DFT results

At the r²SCAN+rVV10 shifted to the HSE06 gap level, NbPCl10 (P-1) shows a 589 nm refractive index along an indicatrix axis inclined at 8° to b of 2.05, a refractive index at 589 nm for light polarized at 25° to a of 2.07 and a RI at 589 nm (18° from the c axis) of 2.08. According to r²SCAN+rVV10 shifted to the HSE06 gap, C22H26CdCl2N6O12 (P-1) has a refractive index at 589 nm for light polarized at 40° to a of 1.57, a RI at 589 nm (46° from the c axis) of 1.85 and a RI at 589 nm (44° from the c axis) of 2.31. According to r²SCAN+rVV10 shifted to the HSE06 gap, BaAg2SiTeS3 (Cm) has a refractive index at 589 nm for light polarized at 14° to a of 2.55, a refractive index for 589 nm light polarised parallel to the b-axis of 2.72 and a RI at 589 nm (52° from the c axis) of 2.79. At the r²SCAN shifted to the HSE06 gap with spin–orbit coupling level, KTlUO4 (I4mm) shows a refractive index perpendicular to the c axis at 589 nm of 2.07 and a refractive index along the c axis at 589 nm of 2.10. According to r²SCAN+rVV10 shifted to the HSE06 gap, Rb4MgCl6 (R-3c) has a refractive index perpendicular to the c axis at 589 nm of 1.61 and a refractive index along the c axis at 589 nm of 1.62. At the r²SCAN shifted to the HSE06 gap level, Ca2Ge3O8 (C2/m) shows a refractive index at 589 nm for light polarized at 5° to a of 1.81, a refractive index at 589 nm nearly normal to the ab plane of 1.83 and a refractive index for 589 nm light polarised parallel to the b-axis of 1.84. According to r²SCAN+rVV10 shifted to the HSE06 gap, Pb2CdUS6 (R3) has a refractive index perpendicular to the c axis at 589 nm of 3.59 and a refractive index along the c axis at 589 nm of 3.39. At the r²SCAN+rVV10 shifted to the HSE06 gap level, MoTe6W2 (P-6m2) shows a refractive index perpendicular to the c axis at 589 nm of 4.85 and a refractive index along the c axis at 589 nm of 3.68. According to r²SCAN+U shifted to the HSE06 gap, F6InLiMn (P4_2nm) has a refractive index perpendicular to the c axis at 589 nm of 1.48 and a refractive index along the c axis at 589 nm of 1.51. According to r²SCAN+rVV10 shifted to the HSE06 gap, RbTlNpSe3 (P21/m) has a refractive index at 589 nm for light polarized at 8° to a of 2.61, a refractive index at 589 nm nearly normal to the ab plane of 3.10 and a refractive index for 589 nm light polarised parallel to the b-axis of 3.17. At the r²SCAN+rVV10 shifted to the HSE06 gap level, N2PtS2 (C2/m) shows a n(589 nm, E ⊥ ab) of 2.46, a refractive index for 589 nm light polarised parallel to the b-axis of 3.26 and a n (E ∥ a, λ = 589 nm) of 3.29. According to r²SCAN+rVV10 shifted to the HSE06 gap, Tl3PmDy2Se6 (C2/m) has a refractive index for 589 nm light polarised parallel to the b-axis of 2.97, a n (E ∥ a, λ = 589 nm) of 2.97 and a n(589 nm, E ⊥ ab) of 3.07.